DFT results

Within PBE, Sc2AsN (space group Cm) (remark: doubtful: it includes the strain energy of another functional's geometry) is found to have a formation energy of -1.32 eV per atom.
Within rSCAN, NbTaN2 (space group Fdd2) (remark: doubtful: it includes the strain energy of another functional's geometry) is found to have a formation energy of -1.39 eV per atom.
GeBi2As2I2 (space group R-3m) was studied in rev-vdW-DF2, where its formation energy equals -0.26 eV per atom.
Within PBE, InBiO2Te (space group I4mm) (remark: doubtful: it includes the strain energy of another functional's geometry) is found to have a formation energy of -0.86 eV per atom.
Within PBE, HgCdSeTe (space group P3m1) is found to have a formation energy of -0.35 eV per atom.
Within PBEsol, SnSiO4 (space group C2/c) (remark: doubtful) is found to have a formation energy of -2.06 eV per atom.
ilmenite zinc tin trioxide was studied in SCAN (remark: doubtful: it includes the strain energy of another functional's geometry), where its formation energy equals -1.72 eV per atom.
Within rVV10, Ge2SbGaTe5 (space group P3m1) (P3m1 order with 30% unlike pairs) is found to have a formation energy of -0.12 eV per atom.
Within PBE, ReMoSe4 (space group P-6m2) (remark: doubtful: it includes the strain energy of another functional's geometry) is found to have a formation energy of -0.37 eV per atom.
Within PBE, Pb3P2O8 (space group C2) is found to have a formation energy of -1.85 eV per atom. When Pb3P2O8 (C2/c) is measured, the formation enthalpy is -620.3 kcal/mol (single crystal, 298 K).
Al2NiCu2Ag3 (space group Amm2) was studied in PET-OMat-S (machine-learned potential), where its formation energy equals -0.08 eV per atom.
Within PBEsol, BST 50/50 (space group Fm-3m) is found to have a formation energy of -3.20 eV per atom.